compound	space group	case	theory	remark	result
two-step (AB) thermal ALD of Pt on single-crystal Pt(111), A = PtF₆, B = Zn(C₂H₅)₂	-	doses: 10 Pa for 2 s then 100 Pa for 10 s, with 5 s purges	a mean-field microkinetic model on r2SCAN+rVV10//rev-vdW-DF2 (worse than guessing on published processes)	this model missed its lab check; saturation is unsure, as dense layers rebuild the surface; no growth of Pt, with solid C favoured; that may be false, as this functional puts deposition too far uphill; the co-reactant alone keeps depositing its own metal; a gap in growth may be false, as a full layer can jam in the model	net Pt GPC at 300 °C 0.00 atoms/nm²
O-substituted 4H-SiC (P63mc, 2.78% of C atoms replaced, dopant density 1.3×10²¹ cm⁻³)	-	ordered neutral k-site dopants, 4 Si neighbors, undoped-host lattice (r2SCAN), site sym. m, w/o SOC	r²SCAN	not checked against measurements; another form is close in energy, and other methods may prefer it; other states lie between the host-like edges	calculated doped-supercell band gap (filled to empty bands, sampled k-points) 1.313 eV
bare NiSi (010) substrate (Pnma axes, b < a, c)	-	C atom (bonded to H and 2 C, and to Ni of the surface; one of 2 alike) of intact adsorbed CoCp(CO)2, adsorption density 0.89 nm⁻²	r2SCAN ΔSCF on r2SCAN+rVV10 geometries	not checked against measurements; the thin slab distorts; the surface is metastable, as it has a lower form; partly dissociated, with a bond stretched by over 18%	initial-state part of the C 1s shift (relative to C bonded to H, 2 C and Co in gaseous CoCp(CO)2, after adding the adsorbate-free surface's work function) 0.47 eV
SiO₂/Si₀.₇₅Ge₀.₂₅(110) system with the in-plane lattice parameter fixed to that of Si	-	Si atom (bonded to 1 O at 1.87 Å and 3 Si at 2.34 to 2.38 Å; 2.5 Å from the defect's centre; 0.8 Å into the Si0.75Ge0.25 from the interface) at interstitial H (charge +1; 1.2 Å into the amorphous SiO2 from the interface) in a stack	HSE	one small model of the interface	IAO partial charge on Si in the ground state 0.35 e
wurtzite aluminum nitride	P6₃mc, no. 186	Be-on-Al substitution complexed with an Y-on-Al substitution, charge 0, spin 1/2, about C1 symmetry, nucleus: Al with 4 N at 1.88 to 1.90 Å, 4.37 Å from the atom with the most spin	PBEsol on HSE06 geometries	the isotropic part lacks core polarization	²⁷Al isotropic hyperfine coupling constant 13.9 MHz; b(²⁷Al) = (A∥ − A_iso)/2 4.45 MHz
Σ7 (321) symmetric tilt boundary about [-111] in CsCl-type RuAl with phosphorus in place of ruthenium	-	number of solute atoms per unit GB area = 1.0 nm⁻²	r²SCAN	-	d_min(P-Ru) 2.45 angstrom; d_min(P-Al) 2.49 angstrom; Bader partial charge on the P solute -1.27 e; dilation normal to the GB plane relative to the clean GB 0.02 angstrom
OH-terminated a-SiO₂, 4.1 OH/nm²	-	etch step (*O)2Si(OH)2 + HF(g) + NH3(g) → (*O)SiF(OH)2 + *OH + NH3(g) (HF breaking the Si-O back bond, with NH3 as the proton's relay), initial first coordination shell of one Si: four O neighbors at 1.60, 1.63, 1.64, 1.64 Å, in-plane cell area 1.45 nm²	ωB97M-V//r2SCAN+rVV10	r2SCAN+rVV10 missed its lab check on barriers; a higher saddle may lie on the way; one patch of a glass that a learned potential made; one site of one small amorphous model; the saddle covers only a later part of the step; the saddle covers only part of the step; the surface is metastable, as it has a lower form	transition-state energy relative to the adsorbed products 0.15 eV
tantalum nitride	P-62m, no. 189	La diffusion via vacancies, replacing tantalum, with a tantalum-site vacancy as its partner	r²SCAN	this method missed its lab check; may not be converged with the cell's size; a structure wasn't relaxed in its final electronic state	activation energy for diffusion with a frozen-in vacancy concentration 4.75 eV
Zn2SnO4 (P4122) with In on 12.5% of the Zn sites (3.1×10²¹ cm⁻³)	-	periodic array of neutral dopants, site beside 4 O, at the undoped r2SCAN lattice, site symmetry 2, no spin-orbit coupling	LAK on r2SCAN geometries	the same calculation in HSE06 missed its lab check; another form is close in energy, and other methods may prefer it	optical effective mass along the c axis (undoped host, rigid bands, same electron concentration) 0.566 mₑ; optical effective mass perpendicular to the c axis (undoped host, rigid bands, same electron concentration) 0.579 mₑ
wurtzite gallium nitride	-	Fe-on-Ga substitution complexed with a Sc-on-Ga substitution, charge +1, spin 2, about C1 symmetry, nucleus: Ga with 4 N at 1.92 to 1.97 Å, 3.24 Å from the atom with the most spin	DD-PBE0 on HSE06 geometries	-	⁶⁹Ga quadrupole coupling constant 14.8 MHz; Voronoi spin population of the atom 0.015 electrons
solution-phase reaction [WO₃(OH)]⁻ + C₂H₆O₂ ⇌ [WO₂(C₂H₄O₂)(OH)(H₂O)]⁻ in water	-	ligand, in any protonation state: ethylene glycol	PBE0-D3(BJ)/SMD//B3LYP-D4 with 12 explicit outer waters	not checked against measurements, and ωB97M-V/SMD's mean absolute error on binding constants is 2.5 log units	log10 equilibrium constant (25 °C) 1.1
an O vacancy near the interface of Hf0.5Zr0.5O2/SiO2 on Si(001)	-	1.1 Å into the amorphous Hf0.5Zr0.5O2 from interface 2, the first interface of SiO2 with Hf0.5Zr0.5O2, at a site bonded to 1 Hf + 2 Zr, Fermi level at the VBM of Si, against O2 molecules	HSE	one site in one model; not checked against measurements	E_form(q = +1) 5.62 eV; E_form(q = 0) 6.56 eV
single interstitial Rh atom in a-Y₂Si₂O₇	-	+1 charge state, average over supercells	PBEsol on r2SCAN geometries	not checked against measurements; a learned potential made the glass	energy barrier to migrate 10 Å from the most stable site 2.83 eV
cluster of 2 Re atoms on freestanding single-layer MoS₂ with one S vacancy per 16 top-layer S sites	-	unreacted adsorbed state	r2SCAN+rVV10	this method missed its lab check; only one of the forms has an atom in the vacancy; rests on an intact structure that is metastable against reacting with the surface; the flat form isn't level	heaped or upright form energy, taken relative to the flat-lying form 2.87 eV
bare Au(111)	-	band of the rock of CH3 bonded to N (the highest in wavenumber of 4 such; one mode per cell) at the reacting site after the step SiMe3(NMe2) → SiMe3* + NMe2*, 1.2 nm² cell	rev-vdW-DF2	not checked against measurements; the real surface's full reconstruction is left out; the product may have lower forms	IR band intensity per simulation cell (electric field along the surface normal) 0.1 km/mol
hexafluorobutadiene adsorbed on Ge(100)-(2×1), with one Cl on each dimer atom	-	non-dissociative adsorption, θ = 0.78 nm⁻²	HSE06-D3//r2SCAN+rVV10	not checked against measurements	binding energy to the surface (negative if bound) -0.27 eV
MoO₂F₂ + SiCl₄ → MoO₂ClF + SiCl₃F (gas-phase ligand exchange)	-	-	transition-state theory with Eckart tunneling on ωB97M-V//ωB97X-D3(BJ)	not checked against measurements	decadic logarithm of the reaction rate constant in cm³ per molecule per second at 100 °C in the high-pressure limit -23.8; decadic logarithm of the reaction rate constant in cm³ per molecule per second at 200 °C in the high-pressure limit -21.9; decadic logarithm of the reaction rate constant in cm³ per molecule per second at 300 °C in the high-pressure limit -20.6; decadic logarithm of the reaction rate constant in cm³ per molecule per second at 400 °C in the high-pressure limit -19.7
hafnium silicate	I4₁/amd, no. 141	K-on-Hf substitution	DD-RSH-CAM	-	free-to-bound emission linewidth at 300 K (electron capture in charge state -2) 0.90 eV
transition state of the gas-phase ligand exchange Pt(CH3)3Cp + AlCl3 → Pt(CH3)2CpCl + Al(CH3)Cl2	-	reaction path with spin multiplicity 1	ωB97X-D3(BJ)	-	d(Al–C) of the forming bond 1.99 angstrom; Mayer bond order (MBO) of the Al–C bond being formed 0.85
hydroxylated (001) surface of monoclinic ZrO₂ with 7.5 bridging OH groups per nm²	-	band of the bend of OH bonded to two Zr (the 3rd highest in wavenumber of 4 such; 3 modes per cell) at the reacting site after the step O-H* + MoO2Cl2 → O-MoO2Cl* + HCl, 1.1 nm² per periodic cell	GGA-PBEsol	not checked against measurements; the product may have lower forms	IR band intensity per simulation cell (electric field along the surface normal) 16 km/mol
ordered Ga₀.₇₅Al₀.₂₅P	P-43m, no. 215	Te-on-P substitution, ordered alloy	DD-RSH-CAM	this method missed its lab check	most positive thermodynamically stable charge state 1 e; q_min (lowest stable charge state) 0.00 e
amorphous C₉₆H₅₄ (a-C:H, [H] = 36 at.%)	-	reaction C=C + HCl → C(Cl)-CH of one molecule with one C=C bond, C=C bond length 1.32 Å (typical site), attacked C coordination 3 C, partner C coordination 3 C at angles of 116° and 126° to the bond	rev-vdW-DF2 on r2SCAN+rVV10 geometries	the same calculation in r2SCAN+rVV10 missed its lab check on reaction energies; the glass is a bond-switching model	reaction energy relative to the gas-phase molecule and the pristine glass (negative = exothermic) 1.61 eV
CH3OH adsorbed on Si-terminated ZrSi2(021) (axes c < a < b)	-	-	rev-vdW-DF2	-	shortest O–Zr bond length between adsorbate and surface 2.34 angstrom; d_C–H of the adsorbed species 1.10 angstrom; d_C–O of the adsorbed species 1.44 angstrom; d_O–H of the adsorbed species 0.98 angstrom
TiSi2	Fddd	free-standing 1.24 nm thick (111) film, with a the shortest axis and c the longest, 20 atomic layers, both faces Si-terminated and cut 0.28 Å above the next Si layer, with 4.4 Cl atoms/nm² adsorbed in an ordered layer on the top face, 300 K, current along [1-10], by projection on atomic spheres	r²SCAN	-	proportion of the total ballistic conductance G_bal in atomic plane 18 from the top (a plane of silicon) 2.4 %; proportion of the total ballistic conductance G_bal in atomic plane 19 from the top (a plane of silicon) 3.0 %; proportion of the total ballistic conductance G_bal in atomic plane 20 from the top (a plane of silicon) 2.4 %